First-principles data

We ran DFT-PBEsol on Sr2ZnNAs in P21/m and found that its volume is 22.1 Å³/atom.
We ran Stillinger-Weber (force field) on Cd4Hg2S3Te3 in Cm and found that its volume is 29.1 Å³/atom.